Computed values

Q: What does r²SCAN give for NaLaRuH6 in F-43m, No. 216?
A: The hole mass (harmonic mean over directions) is 3.123 m_e.

Task: estimate the GGA-PBEsol result for CsMgBeI5 in P1, No. 1 (remark: doubtful).
Answer: hole mass (harmonic mean over directions) 1.033 m_e

Task: estimate the optB88-vdW result for SnPb3Te4 in Pm-3m.
Answer: hole mass (harmonic mean over directions) 0.062 m_e, shear modulus (Hill average) 23.45 GPa, Young's modulus (Hill average) 58.21 GPa, highest zone-centre vibration of the computed cell 71.02 cm⁻¹, energy of mixing from PbTe and SnTe in the Fm-3m structure 2.194 meV/atom and Poisson's ratio (Hill average) 0.241

Q: What does GGA-PBEsol give for Cs2SCl4Br2 in I4/mmm, No. 139?
A: The hole mass (harmonic mean over directions) is 2.070 m_e, the shear modulus (Hill average) is 6.63 GPa, the Young's modulus (Hill average) is 16.71 GPa, the elastic constant C11 is 22.70 GPa and the elastic constant C12 is 5.77 GPa.

Q: What does r²SCAN+D3(BJ) give for BiAs3S2Te4 in R3m, No. 160?
A: The hole mass (harmonic mean over directions) is 0.236 m_e.

Task: estimate the GGA-PBEsol result for MgZnCdSe2Te in P1, No. 1 (remark: doubtful).
Answer: hole mass (harmonic mean over directions) 0.266 m_e

Q: What does r²SCAN give for Li2CdZnSb2 in R3m, No. 160?
A: The hole mass (harmonic mean over directions) is 0.137 m_e.

Q: What does r²SCAN give for MgAl2SnAs4 in I-42m?
A: The hole mass (harmonic mean over directions) is 0.248 m_e and the highest zone-centre vibration of the computed cell is 353.5 cm⁻¹.